Simulation summary

cubic K6OTe2 (space group Fm-3m) by MS0 -> E_f -1.11 eV per atom
hexagonal VS (space group P-6m2) by GGA-PBEsol -> E_f -1.05 eV per atom [observed: VS (phase not stated): formation enthalpy -0.974 eV/atom (298 K)]
In4PAs3 (space group C2/m) by PET-OMat-S (machine-learned potential) -> E_f -0.02 eV per atom
rhombohedral ScAlCO (space group R-3m) by DFT-LDA -> E_f -1.92 eV per atom
ZnTa2O6 (space group C2/m) by r2SCAN+D3(BJ) -> E_f -2.72 eV per atom
rhombohedral ordered IrAsTe0.25Se0.75 (space group R3) by GGA-PBEsol -> E_f -0.50 eV per atom
monoclinic La2YLuO6 (space group P21/c) by optB86b-vdW (remark: doubtful: it includes the strain energy of another functional's geometry) -> E_f -3.74 eV per atom
rhombohedral Sr2GeI6 (space group R-3m) by HSE06+D3(BJ) -> E_f -1.68 eV per atom
tetragonal Li2HgPbTe4 (space group I-42m) by r²SCAN -> E_f -0.52 eV per atom
orthorhombic Al3B2As5 (space group Imm2) by rVV10 (remark: doubtful: it includes the strain energy of another functional's geometry) -> E_f -0.12 eV per atom
hexagonal ZrC2 (space group P6/mmm) by GGA-PBEsol -> E_f 0.60 eV per atom
trigonal ScGeTe3 (space group P-31m) by rev-vdW-DF2 -> E_f -0.69 eV per atom
rhombohedral In3Al2P2Bi3 (space group R3m) by GAM -> E_f 0.34 eV per atom
rhombohedral ordered Ga0.25Al1.75NP (space group R3m) by PET-OMAD-S (machine-learned potential) -> E_f -0.66 eV per atom
orthorhombic ZrCuGaAl (space group Pmmm) by DFT-LDA -> E_f -0.47 eV per atom
tetragonal VGeW (space group I4mm) by HSE -> E_f -0.06 eV per atom
tetragonal ordered AlP0.25As0.25Sb0.5 (space group I-42m) by GGA-PBEsol -> E_f -0.27 eV per atom
rhombohedral Ca2AuN (space group R3m) by WC (remark: doubtful: it includes the strain energy of another functional's geometry) -> E_f -0.92 eV per atom
tetragonal KH4WNS4 (space group I-4) by r2SCAN+rVV10 -> E_f -0.68 eV per atom
tetragonal SnSi2Ge3 (space group I-4m2) by r²SCAN -> E_f 0.07 eV per atom
rhombohedral Mg3S2Se (space group R3m) by DFT-LDA -> E_f -1.42 eV per atom
orthorhombic Sr2IrGe (space group Amm2) by OFR2 (remark: doubtful: it includes the strain energy of another functional's geometry) -> E_f -0.50 eV per atom
rhombohedral ordered MgS0.5Te0.5 (space group R3m) by r²SCAN -> E_f -1.28 eV per atom
Sn3Ge2 (space group Imm2) by HSE -> E_f 0.06 eV per atom